Computed values

At the RPBE+D4 level, Ag diffusion along the coincidence interface of Cu(111) with two sheets of graphene (matched at 12:13 surface cells, rotated by 16.1°, graphene strained by -1.5% and -1.5%) (remark: the same calculation in r2SCAN missed its lab check; an idealized interface) shows an energy barrier for migration along [-101] of the pair formed by Ag on a Cu site and a Cu vacancy of 0.84 eV and an energy barrier for migration along [1-21] of the pair formed by Ag on a Cu site and a Cu vacancy of 0.84 eV.